DFT results

| Compound | Space group | Theory | Result |
|---|---|---|---|
| F6 Hg3 Se2 Si1 | P-3m1, trigonal | r2SCAN+SOC | valence spin splitting 0.00 meV; valence spin splitting coefficient α 0.00 eV Å; conduction spin splitting 0.00 meV; conduction spin splitting coefficient α 0.00 eV Å |
| F1 Na3 Se1 | Pm-3m, cubic | r2SCAN+SOC | valence spin splitting 0.00 meV; valence spin splitting coefficient α 0.00 eV Å; conduction spin splitting 0.00 meV; conduction spin splitting coefficient α 0.00 eV Å |
| Ba1 Cd1 Cl6 Mg1 | P-31c, trigonal | r2SCAN+SOC | valence spin splitting 0.00 meV; valence spin splitting coefficient α 0.00 eV Å; conduction spin splitting 0.00 meV; conduction spin splitting coefficient α 0.00 eV Å |
| Ba1 Cu2 F2 Se2 Sr1 | P4mm, tetragonal | r2SCAN+SOC | valence spin splitting 0.00 meV; conduction spin splitting 0.00 meV; conduction spin splitting coefficient α 0.07 eV Å |
| BaSe2 (barium diselenide) | C2/c, monoclinic | r2SCAN+SOC | valence spin splitting 0.00 meV; valence spin splitting coefficient α 0.00 eV Å; conduction spin splitting 0.00 meV; conduction spin splitting coefficient α 0.00 eV Å |
| F6 Ge1 Zr1 | P2/c, monoclinic | r2SCAN+SOC | valence spin splitting 0.00 meV; valence spin splitting coefficient α 0.00 eV Å; conduction spin splitting 0.00 meV; conduction spin splitting coefficient α 0.00 eV Å |
| Ba1 O8 Pd1 V2 | P-3, trigonal | r2SCAN+SOC | valence spin splitting 0.00 meV; valence spin splitting coefficient α 0.00 eV Å; conduction spin splitting 0.00 meV; conduction spin splitting coefficient α 0.00 eV Å |
| AuSb(PO4)2 | C2/m | r2SCAN+SOC | valence spin splitting 0.00 meV; valence spin splitting coefficient α 0.00 eV Å; conduction spin splitting 0.00 meV; conduction spin splitting coefficient α 0.00 eV Å |
| C12H14Br2N2PdS | P-1 | r2SCAN+SOC | valence spin splitting 0.00 meV; valence spin splitting coefficient α 0.00 eV Å; conduction spin splitting 0.00 meV; conduction spin splitting coefficient α 0.00 eV Å |
| Au1 Sr1 Te3 Y1 | P2_1/m, monoclinic | r2SCAN+SOC | valence spin splitting 0.00 meV; valence spin splitting coefficient α 0.00 eV Å; conduction spin splitting 0.00 meV; conduction spin splitting coefficient α 0.00 eV Å |
| Cd1 Hg1 O8 Re2 | C2/m, monoclinic | r2SCAN+SOC | valence spin splitting 0.00 meV; valence spin splitting coefficient α 0.00 eV Å; conduction spin splitting 0.00 meV; conduction spin splitting coefficient α 0.00 eV Å |
| In1 Np1 O8 Y2 | Cmmm, orthorhombic | r2SCAN+SOC | valence spin splitting 0.00 meV; valence spin splitting coefficient α 0.00 eV Å; conduction spin splitting 0.00 meV; conduction spin splitting coefficient α 0.00 eV Å |
| F (elemental fluorine) | Cmce, orthorhombic | r2SCAN+SOC | valence spin splitting 0.00 meV; valence spin splitting coefficient α 0.00 eV Å; conduction spin splitting 0.00 meV; conduction spin splitting coefficient α 0.00 eV Å |
| Na4SnTe4 | P212121 | r2SCAN+SOC | valence spin splitting 24 meV; valence spin splitting coefficient α 0.19 eV Å; conduction spin splitting 11 meV; conduction spin splitting coefficient α 0.18 eV Å |
| C3H9IN6O | P-1, triclinic | r2SCAN+SOC | valence spin splitting 0.00 meV; valence spin splitting coefficient α 0.00 eV Å; conduction spin splitting 0.00 meV; conduction spin splitting coefficient α 0.00 eV Å |
| Cl4 Cs1 Tl1 Zn1 | P2_1/m, monoclinic | r2SCAN+SOC | valence spin splitting 0.00 meV; valence spin splitting coefficient α 0.00 eV Å; conduction spin splitting 0.00 meV; conduction spin splitting coefficient α 0.00 eV Å |
| Ba1 Cu2 Ge1 S4 | P3_121, trigonal | r2SCAN+SOC | valence spin splitting 32 meV; valence spin splitting coefficient α 0.30 eV Å; conduction spin splitting 0.00 meV |
| NaSbS2 (sodium metathioantimonite) | C2/m, monoclinic | r2SCAN+SOC | valence spin splitting 0.00 meV; valence spin splitting coefficient α 0.00 eV Å; conduction spin splitting 0.00 meV; conduction spin splitting coefficient α 0.00 eV Å |
| Br7 Cs1 Hg2 Rb2 | I4/mmm, tetragonal | r2SCAN+SOC | valence spin splitting 0.00 meV; valence spin splitting coefficient α 0.00 eV Å; conduction spin splitting 0.00 meV; conduction spin splitting coefficient α 0.00 eV Å |
| C14H18Cl2N2PdS2 | P21/c | r2SCAN+SOC | valence spin splitting 0.00 meV; valence spin splitting coefficient α 0.00 eV Å; conduction spin splitting 0.00 meV; conduction spin splitting coefficient α 0.00 eV Å |
| C8H22I6N2Pb | P2_1/c, monoclinic | r2SCAN+SOC | valence spin splitting 0.00 meV; valence spin splitting coefficient α 0.00 eV Å; conduction spin splitting 0.00 meV; conduction spin splitting coefficient α 0.00 eV Å |
| I3 K4 O2 Rb3 | Immm, orthorhombic | r2SCAN+SOC | valence spin splitting 0.00 meV; valence spin splitting coefficient α 0.00 eV Å; conduction spin splitting 0.00 meV; conduction spin splitting coefficient α 0.00 eV Å |
| As1 Cu1 Te2 | Pnma, orthorhombic | r2SCAN+SOC | valence spin splitting 0.00 meV; valence spin splitting coefficient α 0.00 eV Å; conduction spin splitting 0.00 meV; conduction spin splitting coefficient α 0.00 eV Å |
| BaMg2Se3 | Immm | r2SCAN+SOC | valence spin splitting 0.00 meV; valence spin splitting coefficient α 0.00 eV Å; conduction spin splitting 0.00 meV; conduction spin splitting coefficient α 0.00 eV Å |